Task: estimate the B3LYP-D4/C-PCM result for Zr(OH)3-NHZr(OH)3 in water (before any attack on the bond shown by the dash).
Answer: length of the Zr–N bond to the leaving group 2.279 Å